DFT results

crystal	symmetry	system	method	remark	result
C	#194	cleavage along the (11-20) plane, graphite-type, cleavage between atomic planes with spacing d = 1.23 Å	rev-vdW-DF2 on rescaled r²SCAN+rVV10 geometries	not checked against measurements; may depend on the slab's thickness; the clean faces are a reconstruction, which may need heat to form	relaxed work of separation W_sep in the 1×1 surface cell (both surfaces combined) 6.62 J/m2
reaction Hacac* → acac* + H* on Ni/Si-terminated NiSi(010) (axes b < a < c)	-	Hacac: acetylacetone (enol), acac: acetylacetonate	optB88-vdW//rev-vdW-DF2	not checked against measurements	energy change of the surface reaction, each species adsorbed on its own -1.02 eV
amorphous Si3N4 with 4.3 F and 4.3 NH per nm²	-	etch step (*N)2(*NH)SiF + CHF3(g) → (*N)2SiF2 + *NH(CHF2) (CHF3 breaking the Si-N back bond (to *NH)), at the Si that starts bonded to F at 1.59, N at 1.69, N at 1.80 and N at 1.84 Å, whose 1.69 Å bond breaks, 1.16 nm² cell	r²SCAN+rVV10	one patch of a glass that a learned potential made; one site of one small amorphous model; the surface is metastable, as it has a lower form	highest occupied orbital energy of the initial slab on the absolute vacuum scale -6.24 eV; lowest unoccupied level of the slab relative to the vacuum level before reaction -2.20 eV
single Nb adatom at a close-packed step of Pt(100)	-	-	transition-state theory on r²SCAN+rVV10	this method missed its lab check on barriers; the adatom is metastable, as it's lower once it enters or rearranges the surface	hopping rate per path along the step edge, at its foot, at 25 °C 1e-05 s⁻¹; hopping rate per path along the step edge, at its foot, at 100 °C 0.036 s⁻¹; hopping rate per path along the step edge, at its foot, at 250 °C 400 s⁻¹; hopping rate per path along the step edge, at its foot, at 400 °C 71000 s⁻¹